{"compound": "WReSiB", "space_group": "Cmcm", "system": "pair: Re W", "method": "PET-MAD, in a cluster expansion on structures that the potential relaxed and DFT didn't", "order–disorder transition temperature from an MLIP-based cluster expansion [K]": 2790, "antisite fraction at 1000 K from an MLIP-based cluster expansion [%]": 2.2, "ordering energy ΔE_ord (CE trained on ML potential energies) [meV/atom]": 82}
{"compound": "As₂Pd₆Si", "space_group": "P6̄2m", "system": "pair: As Si", "method": "PET-MAD, in a cluster expansion on structures that the potential relaxed and DFT didn't", "order–disorder transition temperature from an MLIP-based cluster expansion [K]": 1453, "antisite fraction at 1000 K from an MLIP-based cluster expansion [%]": 15.2, "ordering energy ΔE_ord (CE trained on ML potential energies) [meV/atom]": 27}